Simulation summary

single Ti atom on freestanding 1T-HfS₂ monolayer with one S vacancy in the top S layer, where it lands from above
functional: r²SCAN+rVV10
remark: this method missed its lab check
height above the sheet's mid-plane: 2.19 Å

gas-phase dissociative electron attachment e⁻ + GeCp(OH) → Ge(OH)⁻ + Cp
functional: CCSD(T)//ωB97X-D3(BJ)
remark: not checked against measurements
thermochemical threshold energy at 0 K: 2.23 eV

wurtzite AlN doped with 50% Sc on the cation sites, with the dopants aligned in continuous columns along the c axis, stress-free, Al24Sc24N48 cell, single domain
functional: r²SCAN+rVV10
clamped-ion elastic constant C33: 318 GPa

β-Si3N4(0001) with 6.0 NH2 and 6.0 NH per nm², reaction N-H* + N-SiHCl2* → (N)2SiHCl* + HCl (later ligand exchange; following N-H* + SiHCl3 → N-SiHCl2* + HCl; the grafted Si is bonded to one NH of the surface), 1.50 nm² cell
functional: r²SCAN+rVV10
remark: the saddle covers only a later part of the step
Bader charge of the reacting H atom at the transition state: 0.49 e
Bader charge of the reacting Si atom at the transition state: 3.05 e
Bader charge of the reacting Cl atom at the transition state: -0.77 e

amorphous 3:1:1 indium-gallium-zinc oxide, O atom (bonded to 1 In and 2 Zn; 3.42 Å from the defect) at interstitial H (charge -1; as H on metal; nearest metals Zn at 1.7 Å, In at 1.9 Å, Zn at 2.5 Å, Ga at 3.0 Å and In at 3.1 Å)
functional: LAK on r²SCAN geometries
remark: such values missed their lab check; a learned potential made the glass; usually not the lowest form at this charge
quadrupole coupling C_Q of ¹⁷O: 2.79 MHz

AlN (wurtzite), (0001) film at -2% biaxial strain
functional: r²SCAN+rVV10
density: 3.381 g/cm³
effective polar phonon frequency (perpendicular to c): 713 cm-1
effective polar phonon frequency (along c): 652 cm-1

gas-phase reaction CuEt → Cu + Et
functional: ωB97M-V//PBE0-D3(BJ)
bond dissociation enthalpy at 298 K: 217.6 kJ/mol
Gibbs energy of reaction at 298 K and 1 bar: 178 kJ/mol
Gibbs energy of reaction at 500 K and 1 bar: 151 kJ/mol
Gibbs energy of reaction at 700 K and 1 bar: 124 kJ/mol

vapor-phase ligand metathesis of CoCl₂ with Al(CH₃)₃ giving Co(CH₃)Cl and Al(CH₃)₂Cl
functional: ωB97X-D3(BJ)
Co-C distance (new bond in the first product): 1.96 Å
Co-C Mayer bond order (new bond in the first product): 1.05
Hirshfeld charge on the Co in the first product: 0.51 e
Al-Cl distance (new bond in the second product): 2.11 Å
Al-Cl Mayer bond order (new bond in the second product): 1.14
Hirshfeld charge on the Al in the second product: 0.58 e

bare Ru(0001), reaction [C2H5O]* + MoO2Cl2 → Cl* + [C2H5O]MoO2Cl* at a full inhibitor layer of ethanol (bound by EtOH → C2H5O* + ½ H2; 5.7 per nm²), less one molecule per cell,, 1.57 nm² cell, gas at 10 Pa
functional: transition-state theory on rev-vdW-DF2//r²SCAN+rVV10
remark: not checked against measurements; the adsorbed precursor is ionized, so this holds only at about one per cell; the product can fall back, so it assumes a further step that takes 1 s; with estimated vibrations
log10 of the net rate per site in s⁻¹, ignoring competing reactions (250 °C): 4.2
log10 of the net rate per site in s⁻¹, ignoring competing reactions (400 °C): 0.9
log10 of the net rate per site in s⁻¹, ignoring competing reactions (550 °C): -1.7

diffusion of the As interstitial or interstitialcy along the Σ5 (001) twist grain boundary in diamond-cubic Si, charge 0
functional: DD-PBE0
remark: not checked against measurements
segregation energy from the same defect in bulk Si (negative if bound): -1.96 eV

fluorinated (1̄11) facet of m-HfO₂ carrying 18.3 F per square nanometre, reaction Hf(HCOO)3* + F* + HCOOH(g) → Hf(HCOO)4* + HF(g) at a top Hf atom (originally bonded to already come out onto the surface, 6.3 Å from its site, and has 6 F), in a rebuilt form of the surface, 1.31 nm² cell
functional: r²SCAN+rVV10
remark: not checked against measurements; the surface has many rebuilt forms, and lower ones may exist; the surface is metastable, as it has a lower form
reaction energy of the ligand's uptake: -0.26 eV

amorphous In-Ga oxide (In:Ga = 1:2), Ga atom (neighbours O at 1.84, 1.85 and 1.87 Å; H at 1.56 Å; nearest metal Ga at 2.96 Å; 1.56 Å from the defect) at an O vacancy holding two H (charge 0; as two H on metals; the missing O was bonded to 4 Ga; nearest metals Ga at 1.6 Å, Ga at 2.1 Å, Ga at 2.3 Å, Ga at 2.3 Å and Ga at 3.2 Å)
functional: DFT-r2SCAN
remark: not checked against measurements; a learned potential made the glass; with the core hole its sign may differ
initial-state Ga 1s binding-energy shift (relative to its element's mean in the defect-free film): -0.01 eV
initial-state Ga 1s binding-energy shift (relative to the same atom without the defect): -0.17 eV

clean (110) surface of tungsten, Si2Cl6 adsorbed, 1.13 nm² cell
functional: rev-vdW-DF2//r²SCAN+rVV10
remark: this method missed its lab check on desorption; a lower, reacted state exists
molecular adsorption energy (negative if bound): -0.66 eV

clean (100)-oriented MgO surface, surface Mg atom (bonded to 5 O, and to F of the adsorbate; level with the adsorbate-free surface's top heavy atom; one of 2 alike) beside intact adsorbed CF2, coverage 0.71 per nm²
functional: PBEsol ΔSCF on r²SCAN+rVV10 geometries
remark: its lab check passed, but had no case like this; its calibration, in a metal, may not carry over; at best metastable, as a reacted form is lower
core-level Mg 2p3/2 binding energy (from the vacuum level of the adsorbate-free surface, calibrated to one measured line): 54.06 eV

NCO neutral loss (AlCl(NCO)⁻ → AlCl⁻, gas phase)
functional: ωB97M-V//ωB97X-D3(BJ)
remark: not checked against measurements
dissociation energy at 0 K: 5.38 eV

SiO2 on Si(001) (model 2), mean line of the regular Si atoms inside the amorphous SiO2 in a stack
functional: r²SCAN ΔSCF on HSE06 geometries
remark: one small model of the interface; the frozen core made Si's shifts 12% too large in test molecules; includes this model's interface dipole
core-level Si 2p binding-energy shift (relative to the mean line inside the Si): 4.19 eV

rutile TiO2 with 1 Y for Ti and 1 interstitial Li in 8 formula units, lowest arrangement found, stress-free, space group P1, the ideal rutile cell's axes a ≤ b
functional: DFT-PBEsol
remark: the same calculation in PBEsol on the r2SCAN+rVV10 structure missed its lab check
optical permittivity along a: 5.51
optical permittivity along b: 5.71
optical permittivity along c: 6.81

isolated Cu adatom at an Ru-alloyed A-type step edge on Cu(111) (Ru in alternate edge sites)
functional: transition-state theory on PBEsol
remark: the same calculation in r2SCAN+rVV10 missed its lab check on barriers; the added element's arrangement is assumed; only a scale, as the barrier is under 3 kT
rate per path of hopping on the terrace (100 °C): 1e+11 s⁻¹
rate per path of hopping on the terrace (250 °C): 2.4e+11 s⁻¹
rate per path of hopping on the terrace (400 °C): 3.9e+11 s⁻¹

solid phase of PbBr₂, chain structure, space group Pnma, 4 formula units per primitive cell
functional: rev-vdW-DF2
remark: the crystal's vibrations may need more k-points
lowest optical phonon wavenumber at Γ: 12 cm-1

amorphous 4:1:1 indium-gallium-zinc oxide, In atom (neighbours O at 2.09, 2.10, 2.12, 2.17 and 2.33 Å; nearest metal Ga at 3.14 Å; 2.46 Å from the defect) at an O vacancy (charge +1; the missing O was bonded to 3 In and 2 Zn; nearest metals In at 2.4 Å, Zn at 2.4 Å, In at 2.5 Å, Zn at 2.5 Å and In at 2.6 Å)
functional: DFT-r2SCAN
remark: not checked against measurements; a learned potential made the glass; it may ionize in a larger cell; this method's Ga and In couplings were 30 to 70% too small in two measured radicals; the isotropic part lacks core polarization; this form is never the stable one in HSE06
isotropic ¹¹⁵In hyperfine coupling: 188 MHz
principal ¹¹⁵In hyperfine value (smallest in size): 184 MHz
principal ¹¹⁵In hyperfine value (middle in size): 184 MHz
principal ¹¹⁵In hyperfine value (largest in size): 196 MHz

AlHCl₂* on Ir(111)
functional: r²SCAN+rVV10//rev-vdW-DF2
remark: the same calculation in rev-vdW-DF2 missed its lab check on binding energies; a bond is so stretched that an adsorbate may be little more than its pieces
harmonic free energy of adsorption at 10 Pa (200 °C): -2.31 eV
harmonic free energy of adsorption at 10 Pa (300 °C): -2.05 eV
harmonic free energy of adsorption at 10 Pa (400 °C): -1.79 eV

low-density amorphous InGaZnO₄ (4.75 g/cm³), Ga atom (bonded to 4 O; 2.94 Å from the defect) at an O vacancy (charge 0; the missing O was bonded to 1 In, 2 Ga and 1 Zn; nearest metals Ga at 1.6 Å, In at 2.1 Å, Ga at 2.2 Å, Zn at 2.5 Å and Ga at 2.9 Å)
functional: LAK on r²SCAN geometries
remark: such values missed their lab check; a learned potential made the glass
quadrupole coupling C_Q of ⁷¹Ga: -15.2 MHz

Ru at the coincidence boundary between Cu (111) and 3C-SiC (1̄1̄1̄) terminated by C, most stable site, one solute atom per 0.72 nm², matched at 13:9 surface cells, rotated by 13.9°, SiC strained by -1.4% and -1.4%
functional: DFT-r2SCAN
remark: an idealized interface, with no sites tried inside the SiC
shortest Ru-Cu distance from the solute: 2.51 Å
Bader charge of the Ru solute: -0.26 e
Hirshfeld magnetic moment of the Ru solute: 0.00 μB
Voronoi volume of the Ru solute: 11.7 Å³

gas-phase dissociative ionization e⁻ + AlMe3(py) → AlMe3⁺ + pyridine + 2 e⁻, py: pyridine
functional: B2GP-PLYP-D3(BJ)//ωB97X-D3(BJ)
remark: not checked against measurements
thermochemical threshold energy at 0 K: 9.97 eV

near-interface oxygen vacancy in a-SiO₂/a-InGaZnO₄, structural model 2, 6.4 Å into the amorphous InGaZnO4 from interface 2, at a site bonded to 2 Ga + 1 In + 1 Zn
functional: TASK
remark: one site in one model; one charge is only metastable; the glass itself may hold the carrier; includes a wider rearrangement of the stack; not converged with the cell's size; a lower structure may be missing; the same calculation in HSE06 missed its lab check
transition level above valence band of amorphous InGaZnO4 (+2/0): 2.60 eV

gas-phase reaction NiHBr → Ni + HBr
functional: transition-state theory on ωB97M-V//PBE0-D3(BJ)
remark: not checked against measurements; the saddle lies below the separated products; a ground state's spin is unsure; the program warned about an electronic state
log10 of the high-pressure rate constant in s⁻¹ (200 °C): -6.7
log10 of the high-pressure rate constant in s⁻¹ (300 °C): -3.2
log10 of the high-pressure rate constant in s⁻¹ (400 °C): -0.7

gas-phase dissociation SnMe2Br → SnMe2 + Br
functional: B2GP-PLYP-D3(BJ)//ωB97X-D3(BJ)
remark: not checked against measurements
bond dissociation energy at 0 K: 2.44 eV

atomic chlorine adsorbed on molybdenum (110) with carbon preadsorbed at 5.3 atoms/nm², 1.12 nm² cell
functional: optB88-vdW//rev-vdW-DF2
remark: the same calculation in rev-vdW-DF2 missed its lab check on clean surfaces; the surface itself rearranges; the layer has a lower arrangement that the search missed
adsorption energy (negative if bound): -4.37 eV
change in adsorption energy from the clean surface (positive if weaker): 0.00 eV

gaseous Mo(allyl)(CO)2, name: (allyl)dicarbonylmolybdenum
functional: ωB97M-V//ωB97X-D3(BJ)
Mo 4d share of the extra electron's orbital in the relaxed anion: 60 %
C 2p share of the extra electron's orbital in the relaxed anion: 23 %
O 2p share of the extra electron's orbital in the relaxed anion: 12 %
root-mean-square radius of the extra electron's orbital in the relaxed anion: 1.9 Å

the reaction (CH3)3CN* → CH3C(CH2)(CH3)N* + H* on N-terminated ε-TaN(10-11)
functional: r²SCAN+rVV10//rev-vdW-DF2
remark: not checked against measurements
reaction energy (each species adsorbed separately): -0.53 eV

gas-phase ion-pair formation e⁻ + RhCp(C2H4)(CO) → RhCp(C2H4)⁻ + CO⁺ + e⁻
functional: PBE0-D3(BJ)//ωB97X-D3(BJ)
remark: not checked against measurements
thermochemical threshold energy at 0 K: 15.21 eV

gaseous GaBr, name: gallium monobromide
functional: CCSD(T)//ωB97X-D3(BJ)
remark: not checked against measurements
adiabatic ionization energy: 9.63 eV
vertical electron affinity: 0.19 eV
adiabatic electron affinity: 0.31 eV
anion vertical detachment energy: 0.43 eV